ordered Al0.5In0.5P (P-4m2, tetragonal) by DFT-PBE → mass density 3.610 g cm⁻³, average nearest-neighbor distance 2.442 Å, mean nearest-neighbour (NN) distance of aluminum for a coordination number of 4 2.404 Å, mean nearest-neighbour (NN) distance of indium for a coordination number of 4 2.557 Å
In4TeSeS2 (Cm, monoclinic), 2D slab, 2-layer-thick film by PBE+D3(BJ) → hole conductivity effective mass (directional harmonic mean) 2.382 m0